Within DD-PBE0 on HSE06 geometries, copper substituting for silicon (CuSi) in α-quartz SiO2 (P3221) (charge +1, spin 2, about C2 symmetry, nucleus: Cu with 4 O at 1.74 to 1.99 Å, part of the defect and with the most spin) (remark: transition-metal guests' couplings missed their lab check; a lower, rearranged state exists; the orbital term is left out, and may be large) is found to have an axial ⁶³Cu hyperfine coupling b (A∥ = a + 2b) of 90.0 MHz.